crystal; space group; case; method; remark; net magnetization [μB per atom]
Co5Ni4; I4/mmm; +1.5% shear strain between [001] and [110]; BEEF-vdW; -; 1.17
Mg-Gd-Pt compound Mg2GdPt9; No. 166; -; PBEsol+SOC; -; 0.58
Hf-Mn-Ga compound HfMn3Ga8; No. 156; -; r2SCAN; -; 0.93
Rb3CrO4; I-42m; -; WC; -; 0.12
copper(II) hexafluorozirconate; No. 2; -; HSE06; -; 0.12
Ag4Fe2Sn2Se7S; Pm; -; PBEsol; -; 0.00
Gd6CoTe2; P-62m; -3% uniaxial strain along [0001]; HSE06; doubtful; 5.15
iron silicide (Fe3Si2); No. 166; -2.25% (0001) biaxial strain; AM05; -; 0.90
Co4PdCu; P-6; on the lattice of Co4NiCu; PBEsol; -; 1.14
Mn-Fe-Co-Ni compound MnFe4Co4Ni; No. 99; -; GAM; -; 2.11
neptunium dodecaboride; No. 225; -; HISS; -; 0.24
CrVF6; R-3; -; PBEsol; -; 0.62
antiperovskite tetracobalt nitride; -; under uniaxial strain of -1% in the [001] direction; SCAN; -; 1.32
CuP2VS6; P2/c; -; M06-SX; not the ground state; 0.20
Sc2MnNi; P4/mmm; -; LDA; -; 0.26
TmMn2Ge2; I4/mmm; +1.5% biaxial strain in the (110) plane; HSE03; -; 1.91
Cr-Ir-Pd compound CrIrPd6; No. 123; -; PBEsol; doubtful; 0.23
manganese cobalt boride (Mn2Co21B6); No. 225; -; PBEsol; -; 0.85
Fe-Co-Ni compound FeCo4Ni8; No. 12; P = 6 GPa; BEEF-vdW; -; 1.08
CoPt4Ni3; I4/mmm; at 1.5 GPa; PBEsol; -; 0.67
scandium nickel manganese germanide (Sc2Ni3MnGe4); No. 115; -; LDA; doubtful; 0.17
Cu3Au-type InNi3; -; sheared by +4.5% between the [001] and [110] axes; LDA; -; 0.00
CGd2N2O2; No. 164; (0001) in-plane biaxial strain of +1.5%, no out-of-plane cell relaxation; PBEsol+U; -; 2.00
cesium cobalt oxide (CsCoO2); No. 227; -; r2SCAN; -; 1.00